{"formula": "Σ99 (771)[1-10] symmetric tilt grain boundary in fcc Rh", "xc": "LAK + Landauer transport", "remark": "the same calculation in r2SCAN missed its lab check; a lower structure may exist", "area-normalized resistance [fΩ m²]": 0.362, "electron reflection coefficient R (mean) [%]": 45.9, "Landauer conductance per unit cross-sectional area [×10¹⁵ S/m²]": 1.266}
{"formula": "Σ43 (335)[1-10] symmetric tilt grain boundary in bcc W", "xc": "r²SCAN + Landauer transport", "remark": "this method missed its lab check; may not be converged", "area-normalized resistance [fΩ m²]": 1.09, "electron reflection coefficient R (mean) [%]": 47.7, "Landauer conductance per unit cross-sectional area [×10¹⁵ S/m²]": 0.4369}
{"formula": "Σ73 (1 1 12)[1-10] symmetric tilt grain boundary in bcc Mo", "xc": "r²SCAN + Landauer transport", "remark": "this method missed its lab check; may depend on the cell's size", "area-normalized resistance [fΩ m²]": 0.508, "electron reflection coefficient R (mean) [%]": 38.6, "Landauer conductance per unit cross-sectional area [×10¹⁵ S/m²]": 0.7593}
{"formula": "fcc Ir(111)/N (3.5 atoms/nm²)/fcc Ir(111) interface", "case": "stacking from bottom to top, close-packed rows parallel, leads aligned", "xc": "PBEsol+SOC + Landauer transport", "remark": "the same calculation in r2SCAN missed its lab check on sharp joins of pure metals; an idealized interface", "area-normalized resistance [fΩ m²]": 0.287, "electron reflection coefficient R (mean) [%]": 34.2, "Landauer conductance per unit cross-sectional area [×10¹⁵ S/m²]": 1.192}
{"formula": "Al substituting for Sc at the asymmetric 35.4° grain boundary (1 -4 1)/(-11 -4 5) (Σ27) in L12 Al3Sc", "case": "most favorable arrangement found at an antisite density of 0.94 nm⁻²", "xc": "PBEsol + Landauer transport", "remark": "the same calculation in r2SCAN missed its lab check on pure metals' clean boundaries", "area-normalized resistance [fΩ m²]": 1.62, "1 − T̄ for electrons incident from the (1 -4 1) grain (T̄ = mean transmission probability) [%]": 48.7, "1 − T̄ for electrons incident from the (-11 -4 5) grain (T̄ = mean transmission probability) [%]": 47.7, "Landauer conductance per unit cross-sectional area [×10¹⁵ S/m²]": 0.2971}
{"formula": "hcp Ru(0001) / hcp Ru(0001) interface with 7 N atoms per nm² inserted", "case": "stacking from bottom to top, close-packed rows parallel", "xc": "PBEsol + Landauer transport", "remark": "the same calculation in r2SCAN missed its lab check on sharp joins of pure metals; an idealized interface", "area-normalized resistance [fΩ m²]": 0.561, "electron reflection coefficient R (mean) [%]": 48.7, "Landauer conductance per unit cross-sectional area [×10¹⁵ S/m²]": 0.8672}